Relaxed structures from a DFT study of these cases:
- an O vacancy with added S near the interface of amorphous Al2O3 on amorphous InGaZnO4
- an O vacancy near the interface of amorphous Al2O3 on amorphous InGaZnO4

They can include metastable forms and reference structures, such as a clean host or a free molecule. Learned potentials proposed many of the starting structures, and made any amorphous part.

A periodic cell (Al52Ga20In20O157SZn20, charge +5, net moment 1 μB), relaxed in HSE06:
270
Lattice="11 0 0 0 11 0 0 0 25.6374" pbc="T T T"
Ga 8.32 3.712 0.313
O 7.595 9.439 0.294
O 0.254 9.891 0.272
Zn 6.991 0.252 0.463
Zn 3.548 0.587 0.54
In 2.612 3.917 0.506
O 5.644 7.253 0.691
Ga 5.816 5.381 0.988
O 5.999 3.246 1.15
O 8.999 5.271 1.122
In 10.949 6.098 1.115
In 3.513 7.427 1.132
In 9.428 9.014 1.098
O 1.377 7.692 1.168
O 3.954 5.284 1.476
O 3.374 9.859 1.464
O 3.14 2.164 1.635
O 9.103 2.602 1.62
Zn 0.014 2.857 1.618
O 0.477 0.94 1.762
Zn 1.515 9.648 1.788
O 6.055 0.303 2.247
O 0.959 4.439 2.2
Ga 6.018 2.109 2.507
O 9.77 7.478 2.593
O 8.978 10.42 2.664
O 6.428 5.619 2.83
Zn 8.508 5.753 2.975
In 4.646 9.866 3.031
Ga 10.514 0.263 3.136
O 4.193 7.776 3.164
Ga 3.036 1.95 3.421
Zn 4.71 4.726 3.394
Zn 8.963 2.85 3.508
O 0.617 9.733 3.565
O 4.757 2.713 3.764
O 1.301 6.727 3.806
O 7.273 2.048 3.885
Ga 1.441 4.856 3.923
Ga 10.973 7.942 3.925
O 3.394 0.246 4.241
In 7.55 10.864 4.155
O 9.341 4.521 4.29
In 6.082 7.273 4.255
O 6.18 9.338 4.26
O 1.786 2.793 4.392
O 10.148 1.353 4.576
O 3.237 5.053 4.561
Zn 3.035 7.15 4.631
Zn 1.832 10.33 5
O 7.875 6.854 5.197
Ga 5.938 2.529 5.315
O 6.322 4.274 5.541
Zn 0.068 2.882 5.6
O 0.843 4.7 5.726
O 6.354 0.774 5.827
O 10.724 8.007 5.755
O 2.502 8.738 5.829
O 4.789 6.868 5.857
O 8.547 10.129 5.919
Zn 4.407 0.317 5.95
In 8.301 4.891 6.033
In 2.777 3.783 6.228
O 4.281 2.264 6.422
In 9.888 0.528 6.686
Zn 0.295 6.17 6.749
In 8.806 8.08 6.688
O 0.824 10.644 6.723
O 9.552 2.666 6.974
Zn 5.555 5.391 7.012
Ga 0.906 8.74 7.131
O 1.39 2.547 7.254
In 3.864 8.037 7.299
O 4.833 10.046 7.337
O 9.483 6.071 7.37
In 6.923 10.602 7.523
O 1.722 7.095 7.696
O 4.046 4.378 7.958
O 7.265 4.528 8.011
O 7.324 8.641 8.022
Zn 1.673 0.754 8.14
Ga 4.505 2.553 8.322
O 10.39 8.742 8.348
O 8.632 0.452 8.394
In 8.062 2.599 8.542
O 6.119 1.69 8.631
O 5.07 6.775 8.573
O 3.421 1.094 8.931
In 0.236 3.13 8.873
O 2.835 9.142 8.887
Zn 8.646 5.48 9.041
Ga 4.177 10.397 9.07
O 0.189 1.1 9.36
Zn 1.97 7.505 9.617
O 9.489 3.827 9.686
Ga 4.486 5.35 9.709
In 6.431 7.923 9.735
Ga 10.011 7.988 9.988
O 1.704 3.958 10.051
O 5.619 9.898 10.111
O 4.61 3.401 10.232
O 8.376 7.031 10.189
In 9.606 0.259 10.351
O 8.016 1.743 10.627
Zn 6.078 1.895 10.621
O 0.382 6.919 10.558
O 3.184 6.364 10.678
Ga 2.974 3.128 11.063
O 5.753 6.18 11.06
O 9.681 9.376 11.213
S 3.038 10.968 11.514
O 2.083 9.818 11.584
O 2.28 1.319 11.69
In 1.139 5.314 11.688
In 9.152 3.004 11.78
Zn 7.724 6.36 11.984
Ga 4.356 7.086 11.992
O 5.343 1.215 12.233
Zn 5.674 10.322 12.164
O 10.129 0.99 12.341
O 10.969 3.636 12.325
O 5.631 8.411 12.369
O 2.862 4.193 12.503
O 8.087 4.608 12.481
Ga 9.701 8.992 13.046
Ga 0.771 1.194 13.071
O 8.216 7.851 13.196
O 3.2 7.484 13.333
O 0.373 8.25 13.511
Ga 2.06 9.022 13.464
O 0.515 5.612 13.669
Ga 6.013 1.963 13.757
O 7.857 2.188 13.796
O 5.845 3.784 13.941
Zn 3.976 4.248 13.983
Ga 6.652 8.456 13.987
O 1.516 10.78 13.953
Al 0.017 3.997 14.142
Al 7.705 4.119 14.125
O 6.414 10.283 14.14
O 0.893 2.446 14.332
O 9.489 10.033 14.55
Al 0.481 6.945 14.733
O 9.382 3.855 14.895
In 9.189 1.071 14.969
O 7.375 5.645 15.05
O 3.022 9.216 15.096
O 4.073 5.742 15.333
O 5.629 7.644 15.328
O 5.341 1.48 15.435
Al 3.596 7.534 15.35
O 3.115 3.456 15.716
O 1.92 6.795 15.682
O 10.087 7.254 15.72
Al 1.944 10.468 15.744
Al 6.174 10.947 15.769
Al 5.767 5.775 15.89
O 0.683 4.269 16.002
Al 9.763 9.031 16.048
Al 1.319 2.512 16.102
Al 2.376 5.095 16.12
Al 8.498 6.541 16.172
O 2.26 1.064 16.312
O 8.066 8.354 16.272
O 7.806 0.293 16.355
O 0.401 9.721 16.373
O 10.473 1.908 16.457
Al 4.588 2.774 16.481
Al 9.715 3.578 16.719
O 5.702 4.161 16.785
O 5.445 9.778 16.834
Al 6.454 8.282 17.01
O 8.86 5.14 17.22
O 8.004 2.807 17.265
O 3.89 7.675 17.312
O 6.689 6.45 17.375
O 2.661 10.182 17.641
Al 7.23 4.33 17.675
Al 7.846 1.176 17.891
O 2.471 5.232 17.863
Al 4.111 9.322 17.893
O 4.238 1.997 17.98
O 1.49 2.625 18.04
Al 0.907 9.607 18.094
Al 2.585 1.09 18.177
Al 2.683 6.893 18.387
O 10.277 3.533 18.505
O 1.33 7.978 18.56
O 10.14 9.125 18.569
O 6.409 0.558 18.681
Al 10.854 1.825 18.725
Al 1.123 4.33 18.698
O 0.849 0.244 18.83
O 9.3 0.855 18.811
O 6.707 8.529 18.758
O 0.087 5.769 18.887
Al 9.427 5.08 19.236
Al 7.181 6.82 19.207
O 8.918 6.862 19.32
Al 10.667 7.463 19.291
O 7.426 4.778 19.361
Al 5.062 1.54 19.524
O 4.5 9.364 19.655
Al 9.443 10.32 19.683
Al 6.329 9.995 19.845
O 3.294 0.893 19.897
O 3.424 6.761 19.977
O 1.871 4.264 20.366
O 5.916 6.418 20.382
O 0.451 1.946 20.462
O 5.962 2.829 20.468
O 7.955 10.21 20.525
Al 0.952 0.212 20.73
Al 6.124 4.647 20.818
Al 4.811 7.787 20.777
O 5.525 0.384 20.918
O 9.766 4.737 20.948
O 2.034 9.765 20.86
O 0.089 7.491 21.012
Al 3.713 10.482 20.966
Al 2.93 5.5 21.1
O 10.422 10.385 21.093
Al 1.296 3.021 21.504
O 6.167 8.82 21.475
O 4.361 4.609 21.675
Al 6.598 1.695 21.826
Al 0.039 5.807 21.827
Al 1.641 8.183 21.79
O 3.588 8.253 22.046
Al 7.58 9.636 22.15
O 8.269 2.377 22.245
O 1.797 6.3 22.184
O 7.188 4.883 22.3
Al 8.876 4.231 22.4
O 0.967 0.5 22.527
O 2.682 2.486 22.54
O 0.421 3.995 22.647
O 3.829 10.944 22.762
Al 4.138 3.396 22.941
Al 10.595 10.246 22.876
O 6.986 0.127 23.013
O 9.047 9.091 23.003
O 5.614 2.44 23.13
O 9.764 5.951 23.102
Al 2.436 0.867 23.292
O 0.755 8.871 23.297
Al 6.593 5.802 23.685
O 5.038 6.478 23.673
Al 4.128 7.93 23.673
Al 5.333 10.848 23.688
Al 8.745 1.751 23.837
Al 9.274 7.48 23.77
O 9.997 0.531 24.2
O 9.338 3.546 24.224
O 7.577 7.195 24.22
Al 0.125 3.914 24.339
O 5.348 9.163 24.265
O 4.092 3.507 24.72
O 2.816 7.999 24.821
O 2.104 0.509 24.938
Al 5.75 2.669 24.991
Al 1.036 8.386 25.017
O 7.536 1.97 25.142
O 6.733 4.66 25.08
O 5.221 0.84 25.184
O 1.053 5.1 25.244
O 10.272 7.637 25.246
Al 6.536 8.244 25.2
O 0.594 2.555 25.361
Al 0.42 0.721 25.495

A periodic cell (Al52Ga20In20O157SZn20, charge +6), relaxed in HSE06:
270
Lattice="11 0 0 0 11 0 0 0 25.6374" pbc="T T T"
Ga 8.317 3.706 0.288
O 7.588 9.441 0.281
O 0.242 9.886 0.253
Zn 6.986 0.251 0.466
Zn 3.538 0.565 0.536
In 2.601 3.897 0.494
O 5.635 7.248 0.696
Ga 5.806 5.377 0.989
O 5.975 3.224 1.141
O 9.003 5.264 1.092
In 10.944 6.095 1.084
In 3.499 7.42 1.131
O 1.362 7.683 1.145
In 9.415 9.004 1.091
O 3.942 5.272 1.464
O 3.343 9.843 1.469
O 3.122 2.142 1.634
O 9.087 2.598 1.599
Zn 10.997 2.858 1.606
O 0.454 0.941 1.737
Zn 1.482 9.628 1.783
O 6.008 0.271 2.247
O 0.954 4.444 2.169
Ga 5.944 2.083 2.492
O 9.727 7.469 2.602
O 8.928 10.424 2.634
O 6.419 5.604 2.837
Zn 8.502 5.734 2.935
Ga 10.463 0.274 3.089
In 4.583 9.842 3.057
O 4.171 7.746 3.168
Ga 2.982 1.946 3.424
Zn 4.662 4.725 3.361
Zn 8.866 2.857 3.469
O 0.549 9.734 3.535
O 4.708 2.722 3.746
O 1.293 6.787 3.769
O 7.207 2.014 3.878
Ga 1.434 4.913 3.868
Ga 10.92 7.947 3.941
In 7.464 10.829 4.099
O 3.336 0.236 4.257
O 9.294 4.511 4.269
In 6.067 7.24 4.274
O 6.115 9.303 4.281
O 1.744 2.799 4.397
O 10.094 1.389 4.51
O 3.212 5.077 4.548
Zn 3.007 7.175 4.648
Zn 1.748 10.315 4.967
Ga 5.88 2.514 5.293
O 7.804 6.841 5.325
Zn 10.881 3.041 5.521
O 6.307 4.239 5.586
O 0.78 4.777 5.617
O 6.222 0.726 5.797
O 10.706 8.027 5.78
O 4.761 6.859 5.882
O 2.506 8.787 5.861
O 8.43 10.107 5.894
Zn 4.302 0.31 5.998
In 8.279 4.827 6.062
In 2.689 3.798 6.188
O 4.225 2.303 6.372
In 9.733 0.602 6.515
O 0.661 10.657 6.616
Zn 0.241 6.211 6.684
In 8.786 8.092 6.74
O 9.225 2.739 6.774
Zn 5.528 5.365 7.014
O 1.128 2.753 7.19
Ga 0.954 8.77 7.214
In 3.845 8.001 7.322
O 9.457 6.043 7.386
O 4.73 10.058 7.542
In 6.845 10.655 7.502
O 1.75 6.994 7.629
Zn 1.386 0.919 7.866
O 4.013 4.374 7.983
O 7.19 4.524 8.131
O 7.328 8.754 8.156
O 8.617 0.475 8.318
Ga 4.463 2.551 8.275
O 10.396 8.676 8.371
O 3.112 1.278 8.607
O 6.039 1.61 8.631
In 8.018 2.595 8.559
O 5.077 6.76 8.61
O 2.458 9.146 8.714
Ga 3.581 10.554 8.919
In 0.296 3.212 9.008
Zn 8.677 5.413 9.054
O 0.158 1.173 9.341
Zn 1.941 7.288 9.537
Ga 4.513 5.283 9.72
In 6.551 7.747 9.741
O 9.507 3.791 9.755
Ga 10.069 7.913 10.014
O 1.766 4.01 10.143
In 9.613 0.191 10.236
O 8.459 6.94 10.227
O 4.623 3.339 10.255
O 4.2 0.042 10.611
O 8.012 1.714 10.587
Zn 6.05 1.826 10.64
O 3.252 6.371 10.65
O 0.404 6.799 10.582
Ga 3.011 3.104 11.132
O 5.838 6.099 11.158
O 9.757 9.33 11.187
O 5.546 8.742 11.322
O 2.374 9.845 11.562
O 2.42 1.322 11.688
In 9.227 2.86 11.818
In 1.169 5.262 11.795
Ga 4.469 7.247 11.799
S 3.312 10.99 11.851
Zn 7.796 6.27 12.023
O 10.154 0.86 12.198
O 5.683 1.126 12.37
O 0.193 3.34 12.443
Zn 5.865 10.216 12.475
O 2.914 4.201 12.568
O 8.412 4.595 12.574
Ga 0.78 1.281 12.91
Ga 9.828 9.002 13.022
O 8.271 7.879 13.124
O 3.51 7.66 13.267
Ga 2.151 9.047 13.387
O 0.483 8.218 13.48
O 0.237 5.571 13.632
Ga 6.276 1.984 13.825
O 8.117 2.178 13.849
O 1.565 10.829 13.839
O 6.084 3.804 13.938
Zn 4.209 4.264 13.908
Al 0.001 3.905 14.232
Al 7.89 4.156 14.188
O 6.538 10.123 14.269
O 0.333 2.059 14.521
Ga 7.234 8.439 14.497
O 9.498 9.904 14.615
Al 0.491 6.903 14.711
In 9.439 0.991 15.006
O 9.43 3.892 15.125
O 7.514 5.716 15.067
O 3.044 9.227 15.071
Al 3.699 7.551 15.246
O 4.212 5.774 15.264
O 5.746 7.641 15.355
O 5.536 1.468 15.458
O 2.029 6.709 15.476
O 3.376 3.446 15.556
Al 1.995 10.531 15.621
O 0.951 4.155 15.783
O 10.173 7.259 15.837
Al 5.873 5.778 15.866
Al 6.297 10.932 15.854
Al 2.565 5.021 15.999
Al 1.16 2.411 16.188
Al 9.87 9.036 16.249
O 2.289 1.111 16.259
Al 8.602 6.486 16.287
O 8.063 8.322 16.259
O 0.493 9.808 16.319
O 7.95 0.273 16.396
Al 4.712 2.762 16.442
O 10.441 1.889 16.754
O 5.777 4.18 16.767
Al 9.559 3.477 16.904
O 5.506 9.764 16.865
Al 6.397 8.206 17.086
O 8.857 5.101 17.345
O 3.949 7.695 17.284
O 7.936 2.8 17.434
O 6.738 6.416 17.423
O 2.735 10.255 17.62
Al 7.186 4.36 17.797
O 2.508 5.236 17.76
O 4.304 2.011 17.943
Al 4.138 9.344 17.891
Al 7.882 1.135 17.952
O 1.537 2.638 18.041
Al 1.017 9.662 18.026
Al 2.656 1.128 18.149
Al 2.725 6.887 18.33
O 10.123 9.136 18.348
O 1.371 8.01 18.471
O 10.319 3.551 18.58
O 6.42 0.514 18.667
Al 10.862 1.813 18.744
Al 1.19 4.343 18.674
O 0.871 0.24 18.82
O 0.142 5.783 18.818
O 6.739 8.5 18.791
O 9.306 0.847 18.904
Al 10.739 7.465 19.223
Al 9.485 5.107 19.254
Al 7.224 6.813 19.288
O 8.975 6.899 19.287
Al 5.1 1.549 19.508
O 7.441 4.833 19.456
Al 9.467 10.264 19.646
O 4.523 9.368 19.65
O 3.344 0.921 19.864
O 3.427 6.76 19.939
Al 6.347 9.983 19.86
O 1.9 4.271 20.343
O 5.918 6.436 20.427
O 0.483 1.926 20.466
O 5.982 2.843 20.451
O 7.99 10.149 20.511
Al 0.97 0.189 20.715
Al 4.809 7.8 20.779
O 2.087 9.773 20.836
O 5.558 0.397 20.907
Al 6.12 4.659 20.865
O 0.146 7.497 20.942
Al 3.748 10.519 20.946
O 9.791 4.779 20.955
O 10.473 10.289 21.036
Al 2.944 5.514 21.091
Al 1.312 3.031 21.486
O 6.16 8.842 21.483
O 4.363 4.608 21.678
Al 6.61 1.708 21.824
Al 0.059 5.831 21.834
Al 1.672 8.19 21.775
O 3.59 8.22 22.046
O 8.28 2.382 22.227
O 1.808 6.301 22.177
Al 7.588 9.637 22.153
O 7.202 4.886 22.324
Al 8.894 4.24 22.401
O 0.967 0.46 22.509
O 2.68 2.473 22.524
O 0.431 3.999 22.63
O 3.843 10.948 22.741
Al 4.13 3.388 22.94
Al 10.603 10.22 22.851
O 6.997 0.131 23.006
O 9.056 9.087 22.991
O 5.616 2.446 23.12
O 9.78 5.972 23.096
Al 2.433 0.851 23.276
O 0.758 8.847 23.275
Al 6.595 5.799 23.705
O 5.036 6.462 23.687
Al 4.128 7.914 23.678
Al 5.34 10.84 23.682
Al 8.744 1.743 23.82
Al 9.267 7.483 23.775
O 10 0.525 24.169
O 9.345 3.547 24.204
O 7.574 7.198 24.224
Al 0.134 3.907 24.323
O 5.346 9.156 24.256
O 4.084 3.492 24.714
O 2.815 8.001 24.817
O 2.102 0.498 24.922
Al 5.742 2.656 24.987
Al 1.035 8.383 25.005
O 7.534 1.968 25.124
O 6.734 4.657 25.093
O 5.217 0.83 25.177
O 1.059 5.097 25.221
O 10.264 7.639 25.243
Al 6.525 8.242 25.206
O 0.596 2.551 25.348
Al 0.414 0.714 25.475

A periodic cell (Al52Ga20In20O157SZn20, charge +6), relaxed in HSE06:
270
Lattice="11 0 0 0 11 0 0 0 25.6374" pbc="T T T"
Ga 8.346 3.692 0.335
O 7.633 9.418 0.307
O 0.285 9.872 0.279
Zn 7.045 0.235 0.454
Zn 3.593 0.554 0.545
In 2.634 3.878 0.52
O 5.675 7.229 0.708
Ga 5.85 5.359 0.999
In 10.981 6.069 1.129
In 3.534 7.388 1.136
In 9.469 8.984 1.103
O 6.039 3.214 1.162
O 9.037 5.23 1.176
O 1.401 7.674 1.192
O 3.985 5.249 1.481
O 3.423 9.827 1.46
O 3.193 2.126 1.642
O 9.131 2.546 1.612
Zn 0.035 2.826 1.624
O 0.528 0.917 1.774
Zn 1.565 9.646 1.775
O 6.106 0.251 2.246
O 1.004 4.389 2.196
Ga 6.047 2.057 2.5
O 9.828 7.45 2.602
O 9.038 10.39 2.654
O 6.46 5.549 2.835
Zn 8.575 5.733 3.041
In 4.693 9.815 3.027
Ga 10.566 0.234 3.144
O 4.233 7.735 3.147
Ga 3.074 1.871 3.418
Zn 4.731 4.657 3.368
Zn 8.974 2.797 3.489
O 0.675 9.706 3.555
O 4.788 2.649 3.766
O 1.353 6.654 3.807
O 7.299 1.983 3.889
Ga 1.491 4.78 3.916
Ga 0.066 7.913 3.896
In 7.593 10.808 4.11
O 3.448 0.174 4.249
In 6.138 7.214 4.198
O 6.236 9.272 4.25
O 9.406 4.425 4.317
O 1.823 2.7 4.393
O 10.172 1.308 4.588
O 3.279 4.967 4.564
Zn 3.089 7.079 4.592
Zn 1.866 10.283 5
O 7.971 6.768 5.09
Ga 5.951 2.429 5.301
Zn 0.06 2.844 5.56
O 6.378 4.16 5.556
O 0.883 4.611 5.704
O 10.851 7.984 5.738
O 6.356 0.669 5.797
O 4.861 6.769 5.787
O 2.588 8.695 5.805
O 8.618 10.1 5.877
Zn 4.426 0.179 5.984
In 8.338 4.811 6.035
In 2.807 3.669 6.206
O 4.32 2.143 6.426
In 8.925 8.03 6.55
Zn 0.345 6.141 6.627
In 9.952 0.479 6.699
O 0.879 10.605 6.714
Zn 5.543 5.237 6.946
O 9.624 2.611 7.037
In 3.902 7.89 7.226
Ga 1.063 8.711 7.205
O 1.44 2.474 7.263
O 9.541 6.028 7.307
O 4.896 9.903 7.409
In 6.995 10.567 7.444
O 1.828 6.923 7.598
O 7.425 8.599 7.848
O 4.065 4.223 7.962
O 7.345 4.447 8.024
Zn 1.715 0.708 8.126
Ga 4.544 2.408 8.323
O 10.503 8.665 8.34
O 8.673 0.381 8.407
O 5.082 6.57 8.445
In 8.087 2.519 8.587
O 6.15 1.557 8.697
O 2.594 9.066 8.707
In 0.26 3.081 8.839
O 3.501 0.935 8.922
Zn 8.812 5.371 8.995
Ga 4.055 10.152 9.065
O 0.226 1.068 9.382
In 6.633 7.639 9.379
Zn 1.944 7.279 9.498
O 9.542 3.741 9.746
Ga 4.477 5.232 9.675
O 1.732 3.926 10.049
Ga 10.072 7.968 9.977
O 8.511 6.923 10.115
O 5.119 9.072 10.187
O 4.628 3.353 10.273
In 9.661 0.234 10.422
O 3.311 6.444 10.636
O 0.414 6.852 10.566
Zn 6.07 1.71 10.696
O 8.016 1.677 10.655
O 5.926 6.33 10.92
Ga 2.988 3.068 11.1
S 2.229 10.86 11.095
O 9.474 9.312 11.175
Ga 4.601 7.587 11.341
O 0.907 10.278 11.379
O 2.187 1.33 11.711
In 1.061 5.193 11.665
In 9.075 2.977 11.844
Zn 7.707 6.351 11.914
O 3.056 10.026 12.139
O 5.243 1.178 12.319
O 10.953 3.519 12.383
O 10.013 1.022 12.521
O 2.838 4.213 12.482
O 8.101 4.64 12.508
Zn 4.968 10.336 12.821
O 4.981 8.329 12.923
Ga 9.533 8.979 13.006
Ga 0.714 1.462 13.061
O 7.999 7.889 13.123
O 0.323 8.281 13.401
Ga 1.733 9.426 13.429
O 0.459 5.643 13.614
Ga 5.974 2.016 13.784
O 7.814 2.24 13.823
O 5.817 3.836 13.949
Zn 3.96 4.34 13.962
O 1.265 0.009 14.132
Ga 6.502 8.41 14.053
Al 0.005 4.057 14.215
Al 7.677 4.174 14.151
O 6.29 10.241 14.282
O 1.048 2.629 14.357
O 9.409 9.97 14.534
Al 0.463 6.995 14.658
In 9.199 1.041 14.885
O 9.357 3.931 14.914
O 2.901 9.182 14.907
O 7.34 5.708 15.074
O 4.061 5.854 15.307
O 5.334 1.516 15.476
O 5.599 7.697 15.518
O 1.921 6.841 15.575
O 10.066 7.274 15.639
Al 3.587 7.627 15.582
O 3.133 3.54 15.75
Al 1.91 10.518 15.805
Al 5.747 5.823 15.945
Al 6.167 10.996 15.883
O 0.67 4.346 16.043
Al 9.739 9.034 16.042
Al 1.331 2.565 16.124
Al 2.356 5.149 16.123
Al 8.508 6.55 16.187
O 7.834 0.321 16.359
O 2.291 1.116 16.352
O 10.467 1.946 16.364
O 8.087 8.348 16.36
O 0.369 9.718 16.396
Al 4.581 2.825 16.509
Al 9.682 3.583 16.733
O 5.692 4.208 16.805
O 5.429 9.809 16.933
Al 6.483 8.313 17.1
O 8.86 5.168 17.245
O 7.99 2.846 17.288
O 3.812 7.733 17.395
O 6.674 6.457 17.453
O 2.639 10.168 17.587
Al 7.221 4.377 17.709
Al 7.878 1.208 17.9
O 2.455 5.295 17.864
O 4.249 2.044 18.012
Al 4.096 9.372 17.989
O 1.484 2.659 18.059
Al 0.873 9.623 18.124
Al 2.594 1.141 18.202
O 10.274 3.541 18.513
Al 2.647 6.914 18.489
O 1.311 8.006 18.609
O 10.135 9.145 18.627
O 6.437 0.581 18.687
Al 1.119 4.365 18.709
O 0.879 0.268 18.846
O 9.329 0.881 18.826
Al 10.873 1.854 18.792
O 6.727 8.545 18.832
O 0.084 5.793 18.911
Al 9.431 5.089 19.273
Al 7.191 6.824 19.267
O 7.443 4.788 19.401
O 8.924 6.871 19.386
Al 10.654 7.482 19.351
Al 5.092 1.558 19.541
O 4.51 9.372 19.713
Al 9.448 10.353 19.723
O 3.322 0.883 19.893
Al 6.348 10.015 19.897
O 3.439 6.77 20.031
O 1.889 4.282 20.374
O 5.927 6.42 20.436
O 0.482 1.953 20.499
O 5.99 2.834 20.491
O 7.968 10.255 20.57
Al 0.975 0.212 20.763
Al 4.838 7.793 20.839
O 5.543 0.398 20.933
Al 6.143 4.645 20.855
O 2.057 9.769 20.882
O 9.8 4.724 20.972
Al 3.731 10.496 21.003
Al 2.953 5.497 21.145
O 0.112 7.489 21.058
O 10.442 10.399 21.121
Al 1.333 3.037 21.525
O 6.193 8.835 21.512
O 4.382 4.599 21.699
Al 6.63 1.694 21.849
Al 1.668 8.183 21.828
Al 0.067 5.799 21.863
O 3.607 8.263 22.087
O 1.823 6.3 22.223
Al 7.611 9.64 22.187
O 8.302 2.37 22.261
O 7.214 4.874 22.325
Al 8.901 4.226 22.424
O 2.713 2.482 22.55
O 0.997 0.497 22.554
O 0.462 4.002 22.67
O 3.858 10.95 22.785
Al 10.623 10.242 22.906
O 7.008 0.124 23.039
Al 4.169 3.387 22.965
O 9.078 9.085 23.024
O 5.647 2.44 23.148
O 9.78 5.937 23.122
Al 2.464 0.87 23.318
O 0.784 8.871 23.322
Al 6.62 5.792 23.709
O 5.064 6.467 23.68
Al 4.152 7.917 23.706
Al 5.36 10.831 23.711
Al 9.296 7.468 23.785
Al 8.783 1.747 23.854
O 10.026 0.521 24.221
O 9.373 3.536 24.243
O 7.602 7.186 24.237
O 5.37 9.15 24.295
Al 0.158 3.902 24.359
O 4.12 3.485 24.741
O 2.834 7.971 24.84
O 2.139 0.491 24.958
Al 5.781 2.649 25.006
Al 1.06 8.364 25.035
O 7.568 1.958 25.148
O 6.768 4.647 25.1
O 5.26 0.825 25.2
Al 6.563 8.23 25.224
O 1.086 5.088 25.26
O 10.303 7.611 25.257
O 0.635 2.539 25.37
Al 0.454 0.703 25.509
